compound & case & method & remark & C_Q (e²qQ/h) of ¹⁷O [MHz] & asymmetry η$_Q$ of the quadrupole coupling tensor \\
\hline
a-InGaZnO$_4$ cooled at a rate of 3 × 10¹² K/s & O atom (bonded to 1 In, 2 Ga and 1 Zn; 3.43 Å from the defect) at an O vacancy holding one H (charge -1; as H on metal; the missing O was bonded to 1 In, 1 Ga and 2 Zn; nearest metals Zn at 1.6 Å, Zn at 1.9 Å, Ga at 2.2 Å, In at 2.6 Å and Ga at 3.0 Å) & r²SCAN & such values missed their lab check; a learned potential made the glass; metals trap two of the electrons, and in HSE06 such forms are almost never as stable as charge +1; the sign means little, as η is near 1 & 2.53 & 0.99 \\